Calculated properties

## oxygen on a monolayer of Rh on Pt(111), after 1000 L of O2 at 400 K
BEEF-vdW (VASP) results
chemisorption energy of the last oxygen atoms added: -1.44 eV
average O adsorption energy: -1.83 eV